First-principles data

| Crystal | System | Functional | r_min(Ag–P), charge state q = +1 [Å] | r_min(Ag–P), charge state q = -1 [Å] |
|---|---|---|---|---|
| zinc-blende GaP | silver interstitial | r2SCAN | 2.45 | 2.30 |